Calculated properties

compound & space group & system & functional & remark & result \\
\hline
OH-terminated α-cristobalite SiO$_2$(101) with 4.9 single Si-OH groups per nm² & - & band of the Si-O stretch of OH bonded to Si (mixed with the bend of OH bonded to Si; motion of the slab's own bonds; 8 modes per cell) at the reacting site before the step In-O-H* + HfCl4 → In-O-HfCl3* + HCl (earlier: InMe3 binds at O-H and loses Me as CH4, then H2O replaces the grafted group's Me with OH, releasing CH4 (twice)), simulation cell of 1.6 nm² & rev-vdW-DF2 & such values missed their lab check in r2SCAN+rVV10 & intensity-weighted band center in the harmonic approximation 917 1/cm \\
amorphous InGaZnO$_4$ with a surface OH density of 6.9 nm⁻² & - & band of the O-H stretch of hydrogen-bonded OH bonded to Ga and In (one mode per cell) at the reacting site after the step O-ZrCl3* + H2O → O-ZrCl2(OH)* + HCl (earlier: ZrCl4 binds at O-H and loses Cl as HCl), simulation cell of 1.2 nm² & PBEsol & such values missed their lab check in r2SCAN+rVV10; one small patch, and a learned potential made the glass; other bonds also changed, which the equation doesn't show; the product may have lower forms & wave number (harmonic) 3043 1/cm \\
wurtzite GaN & P6$_3$mc, No. 186 & Fe-S pair (FeGa–SN), charge 0, Cs symmetry, local vibrational mode: the highest of 3, mainly a stretch of Ga-S, in a phonon gap & HSE06 at r2SCAN's lattice & its lab check passed, but had no case like this & wave number within the harmonic approximation 415 1/cm \\
ZB InP & - & Cd-P pair (CdIn–PIn), charge +1, Cs symmetry, local vibrational mode: the 5th highest of 9 found about its light atoms, mostly of atoms other than the defect's P, in a phonon gap & r2SCAN & its lab check passed, but had no case like this; further local modes may be missing & wave number within the harmonic approximation 258 1/cm \\
β-Si3N4(0001) with 6.0 NH2 and 6.0 NH per nm² & - & band of the symmetric N-C stretch of CH3 bonded to N (one mode per cell) at the reacting site after the step N-H* + Mo(NtBu)2(NMe2)2 → N-Mo(NtBu)2(NMe2)* + HNMe2, 1.5 nm² cell & r2SCAN+rVV10 & such values missed their lab check in r2SCAN+rVV10; the product may have lower forms & wave number (harmonic) 975 1/cm; vibrational wavenumber in the harmonic approximation with hydrogen exchanged for deuterium 840 1/cm \\
pristine Ru(0001) & - & band of the Ru-O stretch of O bonded to Mo and Ru (mixed with the Mo-Cl stretch of Cl bonded to Mo; one mode per cell) at the reacting site after the step MoO2Cl2 → MoOCl2* + O*, simulation cell of 1.0 nm² & rev-vdW-DF2 & such values missed their lab check in r2SCAN+rVV10; the product may have lower forms & wave number (harmonic) 358 1/cm \\
pristine Mo(110) & - & band of the antisymmetric Mo-C stretch of C bonded to three Mo, O and W (the 2nd highest in wavenumber of 3 such; one mode per cell) at the reacting site after the step W(CO)6 → W(CO)5* + CO*, simulation cell of 1.1 nm² & rev-vdW-DF2 & such values missed their lab check in r2SCAN+rVV10; the product may have lower forms & wave number (harmonic) 372 1/cm \\
HfO$_2$ & Pca2$_1$, No. 29 & Sr-H pair (Sr$_\text{Hf}$–H$_\text{i}$), charge -1, C1 symmetry, local vibrational mode: the 3rd highest of 3, a bend or wag of H across its bond to O & PBEsol at r2SCAN's lattice & the structure may be metastable in r2SCAN; may lie within the host's longitudinal optical band & wave number within the harmonic approximation 811 1/cm \\
pristine Ir(111) & - & band of the rock of CH3 bonded to Ga (the 2nd highest in wavenumber of 3 such; 2 modes per cell) at the reacting site after the step GaMe3 → GaMe2* + Me*, simulation cell of 1.0 nm² & PBEsol & such values missed their lab check in r2SCAN+rVV10; the product may have lower forms & intensity-weighted band center in the harmonic approximation 668 1/cm \\
unpassivated Ge(100) reconstructed into asymmetric dimers with p(2×2) periodicity & - & band of the Mo-O stretch of O bonded to Mo (one mode per cell) at the reacting site after the step MoO2Cl2 → MoO2Cl* + Cl*, simulation cell of 1.3 nm² & r2SCAN+rVV10 & the product may have lower forms & wave number (harmonic) 983 1/cm \\
surface-hydroxylated α-Al$_2$O$_3$(0001) with bridge-bonded OH at an areal density of 15.3 nm⁻² & - & band of the symmetric C-H stretch of CH3 bonded to Si (3 modes per cell) at the reacting site before the step O-SiMe3* + AlMe3 → O-AlMe2* + SiMe4 (earlier: SiMe3(NMe2) binds at O-H and loses NMe2 as HNMe2), simulation cell of 1.4 nm² & PBEsol & such values missed their lab check in r2SCAN+rVV10 & intensity-weighted band center in the harmonic approximation 2936 1/cm \\
Si(110) with adsorbed H covering the rest of the surface & - & band of the bend of SiH bonded to three Si (8 modes per cell) at the reacting site after the step GeCl4(g) → GeCl3* + Cl* (at two bonded surface atoms (bare Si and bare Si)), simulation cell of 1.3 nm² & PBEsol & the product may have lower forms & intensity-weighted band center in the harmonic approximation 590 1/cm \\